Simulation summary

[mBEEF] Sn5Ge5Si2 in P3m1, P_Ge center (site 1 of 5), substituted fraction x = 1/15 (remark: doubtful: it includes the strain energy of another functional's geometry): substitutional energy = 0.36 eV
[PBEsol] Pt5Ni4, (001) slab, ~8 Å slab cut parallel to the {210} planes of the cubic parent structure: electron work function = 5.04 eV
[r2SCAN] Sr2Zn3Ga4Si in P-4m2: unit-cell edge length a = 4.320 angstrom, lattice parameter c = 10.75 angstrom
[HISS] Hf2TaNbC4 in I4/mmm: average DOS within approximately ±0.4 eV of the Fermi level = 0.207 states/eV per atom
[HSE06] GaAl4B3N8 in Cm, N_i[0] center, 48-atom host supercell, chemical potentials taken from the elemental phases (remark: doubtful: the cell isn't fully relaxed): E_f = 2.18 eV
[SOGGA] ordered In0.25Ga0.75P0.25As0.75(11-20) surface in R3m, t_film = 8.1 Å: electron affinity (EA) = 3.93 eV
[BEEF-vdW] CuC4N2H4Cl2 in C2/m: total magnetic moment per atom = 0.08 μB/atom
[rev-vdW-DF2] Cu3AgBr2Cl6 in Cm: average DOS within approximately ±0.4 eV of the Fermi level = 0.513 states/eV per atom, spin polarization near the Fermi level = -12.85 %, largest atomic spin magnetic moment = 0.459 μB, mixing enthalpy with respect to Pm Ag2BrCl3 and Pm Cu2BrCl3 = 0.797 meV/atom